Calculated properties

PBEsol predicts that Ni7Co2Fe2Mn (space group Amm2, #38) (-3.6% (001) biaxial strain, out-of-plane dimension fixed) has an avg. NN distance rNN of 2.359 Å, a minimum distance from Fe to its nearest neighbors of 2.363 Å and a longest Fe bond length in the first coordination shell of 2.469 Å. PET-MAD-S 1.6 (machine-learned potential) predicts that Pb5Mg3S7Se (space group R3m, #160) (remark: without LO-TO splitting) has a top zone-centre optical mode of 317 cm⁻¹. PBEsol predicts that Fe2AsI (space group P-6m2) has an average volume per atom of 18 Å³/atom. PET-MAD-S 1.6 (machine-learned potential) predicts that ZrHf2Y (space group P-6m2, #187) has a formation energy from the elements of 0.1 eV atom⁻¹.